First-principles data

| Compound | System | Theory | Remark | Energy relative to the wurtzite film [meV per formula unit] |
|---|---|---|---|---|
| planar-constrained hexagonal h-AlN with 8.33% of the cations replaced by Zn and 8.33% by Si | in-plane lattice fixed to that of wurtzite (0001) at +1% biaxial strain, one Al40Zn4Si4N48 special quasirandom structure | HSE06 on r2SCAN+rVV10 geometries | not checked against measurements | 382.6 |
| planar-constrained hexagonal h-GaN with 25% of the cations replaced by Sc | in-plane lattice fixed to that of wurtzite (0001) at -3% biaxial strain, one Ga36Sc12N48 special quasirandom structure | HSE06 on r2SCAN+rVV10 geometries | not checked against measurements | 555.5 |
| planar-constrained hexagonal h-AlN with 8.33% of the cations replaced by In | in-plane lattice fixed to that of wurtzite (0001) at +1% biaxial strain, one Al44In4N48 special quasirandom structure | GGA-PBEsol | not checked against measurements | 363.0 |
| planar-constrained hexagonal h-GaN with 33.3% of the cations replaced by Y | in-plane lattice fixed to that of wurtzite (0001) at -3% biaxial strain, one Ga32Y16N48 special quasirandom structure | r²SCAN | not checked against measurements | 398.5 |